{"formula": "rubidium palladium antimonide (RbPdSb)", "sg": "Cmcm, No. 63", "xc": "hybrid DFT (HSE06)", "calculated direct band gap [eV]": 0.58}